First-principles data

Task: estimate the r²SCAN result for La₂BiSb [P4/mmm, tetragonal].
Answer: density 6.99 g/cm³, energy above competing phases 3 meV/atom, cohesive energy 4.59 eV/atom and states at Fermi level 0.06 per eV per atom

Q: What does r2SCAN+rVV10 give for CsK₂SnBS₅ [P-1, triclinic]?
A: The density is 2.96 g/cm³, the energy above competing phases is 17 meV/atom and the cohesive energy is 3.85 eV/atom.

Task: estimate the HSE result for Ac₂FeGaO₆ [C2/m, monoclinic].
Answer: volume 12.4 Å³/atom

Task: estimate the PBEsol against the same mixture relaxed again result for Sr₂MnGe₃(PO₄)₆ [P-1, triclinic] (compare: mixture).
Answer: energy in PBEsol above the mixture of its competing phases 27 meV per atom

Q: What does r²SCAN give for YVO3 [Pnma]?
A: The bulk modulus is 199 GPa.

Task: estimate the r2SCAN+U+rVV10 result for the (-111) face of (VO)₂(SO₄)₂·H₂O [P-1, triclinic] (remark: perhaps lowered by a distortion).
Answer: surface energy 0.38 J/m2

Task: estimate the r²SCAN result for Ni₃In₂S₂ [R-3m, rhombohedral].
Answer: net magnetic moment 0.00 μB/atom

Q: What does r²SCAN give for Nb3AsS6 [P63/mcm]?
A: The density is 4.78 g/cm³, the energy above competing phases is 52 meV/atom and the cohesive energy is 5.03 eV/atom.

Q: What does r2SCAN+rVV10 give for TiNb8Ga8Sb7 [P4mm]?
A: The volume is 19.0 Å³/atom.

Q: What does r²SCAN give for Ni₂Cu₄Zn₅Ga₂ [R-3m, rhombohedral]?
A: The bulk modulus is 136 GPa.

Task: estimate the HSE result for CuHgSiPS₂ [P2₁, monoclinic].
Answer: calculated band gap 1.88 eV

Task: estimate the the study of adsorption in HSE06 (starting from r2SCAN+rVV10's structures) result for the (110) face of CuInHfS₄ [P4₁22, tetragonal] (slab: large).
Answer: adsorption energy of CO by HSE06 -0.54 eV